r2SCAN meta-GGA run on amorphous InGaZnO4 (cooled at 270 K/ps), H on metal at an O vacancy holding one H (charge +1) (remark: such values missed their lab check, which had only other elements; a learned potential made the glass; some sites include a lasting rearrangement of the glass) finished: size of the quadrupole coupling C_Q of ²H (mean over the 5 sites where it's bonded to 1 In and 1 Ga) = 0.062 MHz, size of the quadrupole coupling C_Q of ²H (mean over the 3 sites where it's bonded to 1 In and 1 Zn) = 0.062 MHz